[RPBE//r²SCAN+rVV10] Cl adsorbed on clean Si(111)-2×2 (adatom and rest-atom structure), 10.4 atoms/nm², removal of one surface atom as SiCl3(g), surface unit cell of 1.53 nm² (remark: not checked against measurements; a rebuilt layer, which a real surface needn't reach; an upper bound): energy of removal at the most favourable site found, using surface ligands where any are needed = 1.48 eV
[HSE06//r²SCAN+rVV10] InP(110) surface carrying 2.7 adsorbed iodine atoms per nm², with no adsorbates beforehand, removal of one surface atom as InI(g), surface unit cell of 1.47 nm² (remark: not checked against measurements; a rebuilt layer, which a real surface needn't reach; an upper bound): energy of removal at the most favourable site found, using surface ligands where any are needed = 2.28 eV
[rev-vdW-DF2//r²SCAN+rVV10] GaN(10-10) terminated by one NH2 per top Ga and one H per top N, loaded with 6.1 HCl/nm², removal of one surface atom as NH3(g), surface unit cell of 0.99 nm² (remark: not checked against measurements; an upper bound): energy of removal at the most favourable site found, using surface ligands where any are needed = 0.64 eV
[r²SCAN+rVV10] initially bare amorphous Al2O3, after adsorbing 5.4 HCl per nm², removal of one surface atom as H2O(g), 1.11 nm² cell (remark: not checked against measurements; a rebuilt layer, which a real surface needn't reach; an upper bound; one patch of a glass that a learned potential made): energy of removal at the most favourable site found, using surface ligands where any are needed = 1.72 eV
[RPBE//r²SCAN+rVV10] initially bare cubic TaN(100), after replacing 7.8 N per nm² by 2 O each, removal of one surface atom as TaO(g), 0.77 nm² cell (remark: not checked against measurements; a rebuilt layer, which a real surface needn't reach; an upper bound; r2SCAN+rVV10's magnetism here may be an artefact; the slab may be too thin; the starting surface has a lower form): energy of removal at the most favourable site found, using surface ligands where any are needed = 5.89 eV